Simulation summary

r2SCAN+rVV10+SOC run on GaIn₄As₃Sb₂(11-20) surface in R3m, 4.4 Å slab (remark: doubtful: it includes the strain energy of another functional's geometry) finished: surface energy σ = 0.5 J m⁻²
revTPSS run on stishovite (SiO₂), (100) slab, 6.3 Å slab (remark: doubtful: it includes the strain energy of another functional's geometry) finished: surface energy σ = 1.3 J m⁻² [experiment: SiO2 (amorphous): mean surface energy = 0.26 J/m² (296 K, total surface energy, anhydrous, heat of solution)]
PET-OMAD-S (machine-learned potential) run on MoZrTi₂C₄(11-20) surface in R3m, 6.2 Å slab finished: surface energy σ = 3.3 J m⁻²
HSE12 run on Ti₃HfC₂N₂(11-20) surface in R3m, 6.1 Å slab (remark: doubtful: it includes the strain energy of another functional's geometry) finished: surface energy σ = 3.4 J m⁻²
GGA-PBEsol run on TbH₂O₂Cl(010) surface in P2₁/m, 3.6 Å slab (remark: not the ground state; doubtful: the cells may differ in a second way, such as a distortion that only some of them made, so their differences needn't come from the stated change) finished: surface energy σ = 0.3 J m⁻²
r²SCAN run on PbCs₂Cl₆(10-10) surface in P-3m1, 18.9 Å slab finished: surface energy σ = 0.1 J m⁻²
r²SCAN run on BeHgS2 in I-42d, (110) surface, 3.8 Å film finished: surface energy σ = 0.3 J m⁻²
HSE run on AlSiP3 in Pnma, (100) surface, 5.9 Å film (remark: doubtful: the cells may differ in a second way, such as a distortion that only some of them made, so their differences needn't come from the stated change) finished: surface energy σ = 0.5 J m⁻²
r2SCAN+SOC run on Y₃La₂(11-20) surface in R-3m, 7.2 Å slab (remark: doubtful: it includes the strain energy of another functional's geometry) finished: surface energy σ = 1.0 J m⁻²
r²SCAN run on Mo₅NbTa₂(100) surface in I4/mmm, 6.7 Å slab finished: surface energy σ = 3.1 J m⁻²
PET-OMAD-S (machine-learned potential) run on Pd₂La₃Si₂N₃(100) surface in I4/mmm, 3.9 Å slab finished: surface energy σ = 0.9 J m⁻²
HSE run on Zn₂AuMg(100) surface in I4/mmm, 6.0 Å slab (remark: doubtful: it includes the strain energy of another functional's geometry) finished: surface energy σ = 1.0 J m⁻²